DFT results

| Crystal | Space group | Functional | Result |
|---|---|---|---|
| CaRhGe3 | I4mm | r2SCAN meta-GGA | formation enthalpy -0.56 eV per atom |
| WPt12Cu3 | P4/mmm, tetragonal | r2SCAN meta-GGA | avg. Im ε_inter for λ from 800 to 2500 nm 88 |
| Sr8P5Cl | I-4, tetragonal | HSE06 hybrid DFT | theoretical electronic band gap 2.18 eV |
| FeAmI6 | C2/m | r2SCAN+U+rVV10 | mean Fe Bader volume 13.0 Å³; mean Am Bader volume 20.8 Å³; mean I Bader volume 46.1 Å³ |